First-principles data

1. tetragonal Ti3 W1 (P4/mmm, No. 123): DFT-r2SCAN density of states within about 0.2 eV of the Fermi level 1.670 states/eV per atom, mean Fermi velocity 3.003 10⁵ m/s, Drude plasma energy (mean over directions) 5.543 eV, Drude plasma energy (in the basal plane) 6.117 eV, Drude plasma energy (along c) 4.163 eV, resistivity times mean free path, ρλ (mean over directions) 5.850 10⁻¹⁶ Ω m²
2. D022 TaAl3 (I4/mmm), at 3 GPa: DFT-r2SCAN density of states within about 0.2 eV of the Fermi level 0.130 states/eV per atom
3. MoRhCo2 (P4/mmm): DFT-PBE density of states within about 0.2 eV of the Fermi level 0.787 states/eV per atom, mean Fermi velocity 2.960 10⁵ m/s, spin polarisation near the Fermi level 1.77 %, largest spin moment on one atom 0.417 μB
4. TiVSiGe (Cmm2), on the lattice of TiNbSiGe: DFT-PBEsol density of states within about 0.2 eV of the Fermi level 0.705 states/eV per atom, mean Fermi velocity 2.876 10⁵ m/s, Drude plasma energy (mean over directions) 4.029 eV, resistivity times mean free path, ρλ (mean over directions) 11.54 10⁻¹⁶ Ω m²
5. hexagonal O1 Ti1 (P6̄m2, No. 187): PW91 (remark: doubtful) density of states within about 0.2 eV of the Fermi level 0.034 states/eV per atom
6. rocksalt LaS (Fm3̄m, No. 225), 2 GPa: DFT-PBEsol density of states within about 0.2 eV of the Fermi level 0.534 states/eV per atom, mean Fermi velocity 7.351 10⁵ m/s, Drude plasma energy (mean over directions) 5.970 eV, resistivity times mean free path, ρλ (mean over directions) 10.80 10⁻¹⁶ Ω m²
7. tetragonal Al1 Na1 Si1 (P4/nmm, No. 129), 2 GPa: DFT-PBEsol density of states within about 0.2 eV of the Fermi level 0.150 states/eV per atom, shear modulus (Hill average) 22.87 GPa, Young's modulus (Hill average) 59.84 GPa, elastic constant C11 81.82 GPa, elastic constant C12 58.45 GPa, elastic constant C13 26.86 GPa
8. B2 RhAl (Pm3̄m, No. 221): rev-vdW-DF2 density of states within about 0.2 eV of the Fermi level 0.274 states/eV per atom, mean Fermi velocity 5.084 10⁵ m/s, Drude plasma energy (mean over directions) 4.886 eV, resistivity times mean free path, ρλ (mean over directions) 17.04 10⁻¹⁶ Ω m²
9. cubic K (Im3̄m, No. 229), uniaxially strained by -1% along [110]: PBE+D4 density of states within about 0.2 eV of the Fermi level 0.738 states/eV per atom, mean Fermi velocity 8.340 10⁵ m/s, energy relative to the unstrained cell -0.974 meV/atom, uniaxial stress, positive in tension 0.093 GPa
10. rocksalt HfC: DFT (LDA) density of states within about 0.2 eV of the Fermi level 0.144 states/eV per atom, Drude plasma energy (mean over directions) 3.462 eV, resistivity times mean free path, ρλ (mean over directions) 28.24 10⁻¹⁶ Ω m²
11. cubic ordered MoGe₀.₅Si₀.₅ (Fm3̄m, No. 225): DFT-PBE density of states within about 0.2 eV of the Fermi level 1.138 states/eV per atom, mean Fermi velocity 4.420 10⁵ m/s
12. hexagonal Ga2 Sr1 (P6/mmm, No. 191): PW91 density of states within about 0.2 eV of the Fermi level 0.437 states/eV per atom, mean Fermi velocity 5.404 10⁵ m/s
13. B11 TiCu, ε_biax = -3.6% in the (110) plane, all other strains zero: DFT-r2SCAN density of states within about 0.2 eV of the Fermi level 0.525 states/eV per atom, mean Fermi velocity 4.241 10⁵ m/s, energy relative to the unstrained cell 43.62 meV/atom, mean in-plane stress, positive in tension -15.10 GPa
14. rhombohedral C2 Hf1 Ta1 V1 (R3m, No. 160): DFT (LDA) density of states within about 0.2 eV of the Fermi level 0.405 states/eV per atom
15. rocksalt YAs, (001)-plane biaxial strain: -3%: DFT-r2SCAN density of states within about 0.2 eV of the Fermi level 0.086 states/eV per atom, Drude plasma energy (mean over directions) 2.076 eV, Drude plasma energy (along c) 1.957 eV, resistivity times mean free path, ρλ (mean over directions) 78.81 10⁻¹⁶ Ω m², resistivity times mean free path, ρλ (in the basal plane) 74.89 10⁻¹⁶ Ω m², resistivity times mean free path, ρλ (along c) 88.03 10⁻¹⁶ Ω m²
16. Au: MS2 density of states within about 0.2 eV of the Fermi level 0.280 states/eV per atom, mean Fermi velocity 13.55 10⁵ m/s
17. tetragonal N2 Ta1 W1 Zr2 (P4mm, No. 99): DFT-r2SCAN density of states within about 0.2 eV of the Fermi level 0.798 states/eV per atom
18. tetragonal Co1 Ni1 Sn2 (P4/mmm, No. 123): DFT-PBEsol density of states within about 0.2 eV of the Fermi level 0.677 states/eV per atom, mean Fermi velocity 3.697 10⁵ m/s, shear modulus (Hill average) 22.16 GPa, Young's modulus (Hill average) 63.10 GPa, elastic constant C11 177.2 GPa, elastic constant C12 121.5 GPa
19. trigonal Au1 In1 Pd1 Sn1 (P3m1, No. 156): DFT-PBE density of states within about 0.2 eV of the Fermi level 0.482 states/eV per atom, mean Fermi velocity 8.310 10⁵ m/s
20. cubic Ir1 Sn2 (Fm3̄m, No. 225): DFT-r2SCAN density of states within about 0.2 eV of the Fermi level 0.399 states/eV per atom, Drude plasma energy (mean over directions) 5.984 eV, resistivity times mean free path, ρλ (mean over directions) 12.07 10⁻¹⁶ Ω m²
21. CsCl-type TiRu, 4.5 GPa: DFT-PBE density of states within about 0.2 eV of the Fermi level 0.258 states/eV per atom, mean Fermi velocity 7.209 10⁵ m/s, Drude plasma energy (mean over directions) 4.901 eV, resistivity times mean free path, ρλ (mean over directions) 14.66 10⁻¹⁶ Ω m²
22. fluorite-type PtAl₂ (Fm3̄m, No. 225), (110)-plane biaxial strain: +3%: DFT-r2SCAN density of states within about 0.2 eV of the Fermi level 0.383 states/eV per atom, mean Fermi velocity 10.08 10⁵ m/s, mean in-plane stress, positive in tension 4.022 GPa
23. trigonal C1 Hf1 Mo1 O1 (P3m1, No. 156): DFT-r2SCAN density of states within about 0.2 eV of the Fermi level 0.353 states/eV per atom, mean Fermi velocity 2.281 10⁵ m/s
24. tetragonal Al1 Ta1 (P4/mmm, No. 123): DFT-PBE density of states within about 0.2 eV of the Fermi level 0.388 states/eV per atom, mean Fermi velocity 5.980 10⁵ m/s, Drude plasma energy (mean over directions) 5.308 eV, Drude plasma energy (in the basal plane) 4.679 eV, Drude plasma energy (along c) 6.381 eV, resistivity times mean free path, ρλ (mean over directions) 12.90 10⁻¹⁶ Ω m²
25. trigonal C1 Hf1 N2 Zr2 (P3m1, No. 156): DFT-r2SCAN density of states within about 0.2 eV of the Fermi level 0.277 states/eV per atom
26. tetragonal N4 Nb1 Zr3 (P4/mmm, No. 123): DFT-PBEsol density of states within about 0.2 eV of the Fermi level 0.351 states/eV per atom
27. tetragonal Ag1 Mo1 (P4/nmm, No. 129): DFT-PBEsol density of states within about 0.2 eV of the Fermi level 0.756 states/eV per atom, mean Fermi velocity 4.040 10⁵ m/s, Drude plasma energy (mean over directions) 5.347 eV, Drude plasma energy (in the basal plane) 5.439 eV, Drude plasma energy (along c) 5.158 eV, resistivity times mean free path, ρλ (mean over directions) 9.291 10⁻¹⁶ Ω m²
28. inverse perovskite Sc₃AlC: DFT (LDA) density of states within about 0.2 eV of the Fermi level 0.263 states/eV per atom
29. tetragonal Ag1 Ti1 (P4/nmm, No. 129), in the TiCd lattice: DFT-PBEsol density of states within about 0.2 eV of the Fermi level 0.824 states/eV per atom, Drude plasma energy (mean over directions) 4.151 eV, Drude plasma energy (in the basal plane) 4.496 eV, Drude plasma energy (along c) 3.357 eV, resistivity times mean free path, ρλ (mean over directions) 13.41 10⁻¹⁶ Ω m², resistivity times mean free path, ρλ (in the basal plane) 12.51 10⁻¹⁶ Ω m²
30. L12 Ni3Ge (Pm-3m), +1.6% uniaxial strain along [111]: DFT-PBEsol (remark: doubtful) density of states within about 0.2 eV of the Fermi level 0.484 states/eV per atom
31. cubic Mg1 Pd3 (Pm3̄m, No. 221), in the LaPd₃ lattice: DFT-r2SCAN density of states within about 0.2 eV of the Fermi level 0.963 states/eV per atom, mean Fermi velocity 2.993 10⁵ m/s, Drude plasma energy (mean over directions) 5.177 eV, resistivity times mean free path, ρλ (mean over directions) 10.55 10⁻¹⁶ Ω m²
32. AlB2-type ZrB₂, 2.5 GPa: DFT (LDA) density of states within about 0.2 eV of the Fermi level 0.101 states/eV per atom